We ran r²SCAN+rVV10 on H2Se adsorbed on bare Ir(111) (coverage 0.98 per nm², intact) (remark: at best metastable, as a reacted form is lower in r2SCAN+rVV10) and found that its shortest Se(adsorbate)-Ir(surface) bond length is 2.45 Å and its maximum change in Se–H bond length upon adsorption is 0.020 Å.